Computed values

C₅H₁₄AsNO₄ (space group P2₁) / r2SCAN+rVV10 / hole mass (at 6° from a): 10 m_e / hole mass (along b): 29 m_e
Ca₃Ir₃Ge₈ (space group C2/m) / r²SCAN / unscreened plasma energy of free electrons: 2.61 eV / least unscreened plasma energy over polarisations: 2.28 eV / lowest plasmon: 17.09 eV / plasmonic quality −ε1/ε2 at 633 nm: 0.03 / sunlight absorbed by an opaque piece: 41 % / daylight through a 10 nm film: 23 %
Ca₂IrInN (space group P4/mmm) / r²SCAN / permittivity at 633 nm (ε1): -10 / permittivity at 633 nm (ε2): 14
Rb5HCl4 (space group Immm) / r2SCAN+rVV10 / electrons per atom (filled shells, Rb 4p): 6.0 / band centre from the valence band top (filled shells, Rb 4p): -10.34 eV / electrons per atom (filled shells, H 1s): 1.6 / band centre from the valence band top (filled shells, H 1s): -0.21 eV / electrons per atom (filled shells, Cl 3p): 5.8 / band centre from the valence band top (filled shells, Cl 3p): -2.53 eV
USbS₄ (space group C2/m) / r2SCAN+rVV10 shifted to the HSE06 gap / theoretical onset above band gap: 0.27 eV / onset of direct absorption at 10 per μm: 2.47 eV / direct absorption at 589 nm: 2.4 per μm / efficiency of an ideal solar cell 0.5 μm thick by direct absorption: 22.8 %
ScHfRuAl (space group P4mm) / r²SCAN / unscreened plasma energy of free electrons: 2.32 eV / least unscreened plasma energy over polarisations: 1.97 eV / lowest plasmon: 14.02 eV / sunlight absorbed by an opaque piece: 45 % / daylight through a 10 nm film: 15 % / width of hyperbolic range: 0.00 eV
Y2MgZrN (space group P4/mmm) / r²SCAN / volume: 21 Å³/atom
barium pyrophosphate (space group P1) / r²SCAN / electron mass (at 16° from [011]): 0.72 m_e / electron mass (at 13° from [11−1]): 0.85 m_e / electron mass (at 27° from [1−11]): 1.7 m_e
CaNi₂O₄ (space group P2/c) / r2SCAN+U / electron density of states mass: 2.1 m_e / effective density of conduction states at 300 K: 7.6e+19 per cm³ / distance to the next conduction band of its spin: 0.06 eV / distance to the conduction bottom of the other spin: 0.26 eV / hole mass: 5.3 m_e / hole density of states mass: 5.1 m_e
Na₂Mg₃Cl₈ (space group R3̄m) / HSE06 / theoretical least direct gap: 6.64 eV / theoretical band gap with spin-orbit coupling: 6.57 eV
Y3Sc2S7 (space group Cm) / r²SCAN / interband ε2 (3 eV): 0.72 / interband ε2 (5 eV): 7.3
Rh₄Zn₅Ge (space group C2/m) / r²SCAN / resistivity times mean free path along worst axis: 25.7 ×10⁻¹⁶ Ω m²
La₂PdRhO₆ (space group C2/m) / r²SCAN / nearest neighbours (Rh–O): 1.98 Å / nearest neighbours (Pd–O): 2.01 Å / nearest neighbours (La–O): 2.33 Å
FePd6In (space group P4/mmm) / r²SCAN / permittivity at 633 nm (ε1): -10 / permittivity at 633 nm (ε2): 26
Mn₂Pd₉Al (space group P4/mmm) / r²SCAN / mean Bader basin volume (Mn): 10.8 Å³ / mean Bader basin volume (Pd): 16.4 Å³ / mean Bader basin volume (Al): 7.1 Å³
SrMg2GeSi (space group I4mm) / r²SCAN / energy of formation: -0.5 eV/atom
C₁₂H₉Cl₂CuN₃S (space group Cc) / r2SCAN+rVV10 / electrons per atom (filled shells, Cu 3d): 9.3 / band centre from the valence band top (filled shells, Cu 3d): -2.89 eV / electrons per atom (filled shells, C 2p): 2.6 / band centre from the valence band top (filled shells, C 2p): -5.83 eV / electrons per atom (filled shells, N 2p): 3.4 / band centre from the valence band top (filled shells, N 2p): -6.02 eV
PtAu8Zn2 (space group C2/m) / r²SCAN / absorption of a small sphere in water (400 to 700 nm): 26 μm²/μm³ / absorption of a small sphere in water (700 to 1350 nm): 2.8 μm²/μm³
SrB2S4 (space group R-3) / r2SCAN shifted to the HSE06 gap / refractive index at 589 nm (across c): 2.33 / refractive index at 589 nm (along c): 1.89
ordered Zr₀.₇₅Ti₀.₂₅Se₂ (space group R3̄m) / r2SCAN+rVV10 / quadrupole coupling size (Ti): 9.11 MHz / highest NQR line (Ti): 1.95 MHz
La₃AgFe₄O₁₂ (space group Pm) / r2SCAN+U / states at the Fermi level: 0.35 per eV per atom
CLYB (space group Fm3̄m) / r2SCAN+rVV10 / energy above hull: 0.0 meV/atom / cohesive energy: 3.74 eV/atom / density: 4.24 g/cm³; vs experiment: Cs2LiYBr6 (Fm-3m): density 4.1 g/cm³ (Ce-doped scintillator, 6Li-enriched)
Sn₃S₄ (space group R3̄m) / r2SCAN+rVV10 / states at the Fermi level: 0.28 per eV per atom
BaVWO₆ (space group C2) / r2SCAN+U / mean electron mass: 5.90 m_e